formula, symmetry, case, functional, remark, result
fergusonite yttrium niobate, -, "substitutional vanadium impurity at the Nb site, sublattice concentration 1/4", r²SCAN+rVV10, doubtful: it includes the strain energy of another functional's geometry, substitutional energy 1.51 eV
thulium vanadate (TmVO4), I41/amd, -, PBEsol+SOC, -, maximum local spin moment 1.682 μ_B; maximum absolute m_orb over all atomic sites 2.835 μ_B
Cs2KZrOF5, I4mm, "neutral F vacancy (6-fold site), 30-atom cell, from the pure elements", r²SCAN, -, formation energy 6.70 eV
lithium lutetium nickel germanide (LiLuNiGe), F-43m, "(110) face, d_slab = 8.7 Å", r²SCAN, -, theoretical E_gap 0.00 eV
calcium chloride (CaCl2), P42/mnm, "In_Ca defect, sublattice concentration 1/8", r²SCAN, -, substitutional energy 5.25 eV
PbCs2Cl2IBr, Fmm2, -, HSE, -, theoretical density 4.057 g/cm^3; average nearest-neighbor distance ⟨d_NN⟩ 3.182 Å; ⟨d_NN⟩ for Br 2.964 Å; ⟨d_NN⟩ for I 3.269 Å
Mg2Zn3Se4Te, R3m, "(11-20) surface, 6.2 Å film", GGA-PBEsol, -, electron affinity 3.59 eV
titanium indium bismuth nitride (Ti4InBiN2), P-6m2, -, HSE, -, theoretical E_gap 0.00 eV
indium gallium aluminum antimonide (InGa3Al2Sb6), C2, "neutral Sb_Ga defect (site 1 of 3), supercell of 36 atoms", GGA-PBEsol, -, theoretical energy of the lowest unoccupied state relative to the highest occupied state 0.000 eV
InAlSb2, P-4m2, "neutral Sb-on-Al antisite, 32-atom cell", SOGGA11, -, theoretical energy of the lowest unoccupied state relative to the highest occupied state 0.147 eV
AuTlSb, Pna21, "Pb substituting for Tl (site 2 of 2), 1 in 8", PET-OMat-S (machine-learned potential), -, substitutional energy 0.16 eV
2H-barium nickelate, -, "Ge_Ni defect, sublattice concentration 1/6", GGA-PBEsol, -, substitutional energy -2.55 eV